Calculated properties

Formula & Space group & Functional & Remark & Total energy with respect to the Pna21 structure [meV per atom] \\
\hline
MgZnO$_{2}$ & R$\bar{3}$m, no. 166 & LDA (VWN) & doubtful: it includes the strain energy of another functional's geometry & -13.62 \\
CdTiO3 & Pnma & r2SCAN meta-GGA & - & 0.17 \\